First-principles data

Formula & Symmetry & System & Functional & Remark & Result \\
\hline
disodium selenate & Fddd, #70 & neutral Na-on-Se antisite (Na_{Se}), 28-atom cell, from the pure elements & MACE-MPA-0+D3(BJ) (machine-learned potential) & - & formation energy 8.83 eV \\
Cs2SiAs2 & Ibam, #72 & Sn substituting for As (Sn_{As}), 12.5% Sn & DFT (PBE) & - & calculated largest energy gap near the Fermi level 0.638 eV; calculated E_gap (HOMO-LUMO) 0.055 eV \\
Ni3Fe & - & (111) film, about 8 Å thick, with Pt for the outermost Ni & DFT (PBE) & - & WF 5.34 eV \\
HgZnTe2 (11-20) & R3m, #160 & 9.1 Å film & revPBE & - & calculated E_g (direct) 1.259 eV \\
Mn3Sn (0001) & P63/mmc, #194 & 4.3 Å film & SevenNet-l3i5 (machine-learned potential) & - & surface energy σ 1.09 J m-2 \\
lithium bismuthate (11-20) & R-3c, #167 & 8.2 Å film & DFT (PBE) & - & mean nearest-neighbor separation 1.973 Å; slab thickness between the outermost nuclei 7.520 Å; shortest nearest-neighbor distance 1.851 Å \\
RuB2 & Pmmn & P substituting for B, 1 in 16 & DFT (PBEsol) & - & density of states within about 0.4 eV of the Fermi energy 0.289 states/eV per atom \\
distrontium nitride (11-20) & R-3m, #166 & 5.7 Å film & DFT (PBEsol) & - & density of states within about 0.2 eV of the Fermi energy 0.618 states/eV per atom \\
RbAsO3 & Pm-3m, #221 & - & revPBE & - & density of states within about 0.4 eV of the Fermi energy 0.406 states/eV per atom \\
SnSi & Imm2, #44 & - & MACE-MPA-0 (machine-learned potential) & - & G_Hill 18.18 GPa; isotropic Young's modulus in the Voigt–Reuss–Hill (VRH) scheme 49.20 GPa; enthalpy of mixing ΔH_mix with respect to pure I4/mmm silicon and I4/mmm tin 124.6 meV per atom \\
Si5GeN8 & Pm & - & PET-OMat-S+D3(BJ) (machine-learned potential) & - & bulk elastic modulus 227 GPa \\
BiSbTe (11-20) & P3m1, #156 & 4.4 Å film & DFT (PBE) & doubtful: it includes the strain energy of another functional's geometry & surface energy σ 0.24 J m-2 \\